According to at 1064 nm, r2SCAN carried to HSE06's gap by Miller's rule, triclinic ordered Hf0.75Zr0.25O2 [P1, triclinic] has a maximum second-order NLO coefficient d with the second harmonic co-polarized with the 1064 nm pump of 5.85 pm/V, a powder d_eff (λ = 1064 nm) of 3.23 pm/V and a phase-matched second-harmonic figure of merit d_eff²/n³ at a fundamental wavelength of 1064 nm of 0.67 pm²/V².

According to at 1064 nm, r2SCAN carried to HSE06's gap by Miller's rule, HfO2 [Pca21] has a maximum second-order NLO coefficient d with the second harmonic co-polarized with the 1064 nm pump of 5.30 pm/V, a powder d_eff (λ = 1064 nm) of 2.95 pm/V and a phase-matched second-harmonic figure of merit d_eff²/n³ at a fundamental wavelength of 1064 nm of 0.54 pm²/V².